| formula | symmetry | theory | remark | static dielectric constant κ |
|---|---|---|---|---|
| Cs2Mg2AsSb | P4mm, No. 99 | N12 | doubtful | 13.0 |